Computed values

1. CdMoO6Te in P-421m, tetragonal, ultrathin sheet, 1-layer: HSE06@PBE calculated band gap 4.65 eV; vs lab value: bulk CdMoO6Te (tetragonal, P-421m): band gap = 3.59 eV
2. Mg2Sb2Sr in P-3m1, trigonal, neutral strontium-on-magnesium antisite, 30 atoms per supercell, pure elements as reference: MACE-MPA-0 (machine-learned potential) formation energy -0.03 eV